## a free-standing (0001) film of 7 cation layers cut from wurtzite (P63mc) AlN, 2×2 cell, with 3 × (OH⁻ added on the positive face and H⁺ added on the negative face), doped with 1 In for Al per 33 Å² cell, dopants in the outermost cation layer at the polarization's negative face
r²SCAN on r²SCAN+rVV10 geometries results
remark: the same calculation in r2SCAN+rVV10 missed its lab check
segregation energy from the film's middle (negative if favorable): -0.064 eV per In

## a free-standing (001) film of 6 cation layers cut from monoclinic (P21/c) ZrO2, 2×1 cell, bare, doped with 2 In for Zr and 1 O vacancy per 54 Å² cell, dopants in the outermost cation layer
r²SCAN on r²SCAN+rVV10 geometries results
remark: the same calculation in r2SCAN+rVV10 missed its lab check; the doped film is only metastable with the dopants in the middle
segregation energy from the film's middle (negative if favorable): -0.782 eV per In